Calculated properties

formula; space group; theory; remark; result
Nb2VMo; F-43m; PBEsol; without LO-TO splitting; top optical phonon 258 cm-1
CsKRhF6; P3m1; SevenNet-0 (machine-learned potential); doubtful: it relaxed to a cell whose proportions differ from the given one's by over 8%; bulk modulus 13 GPa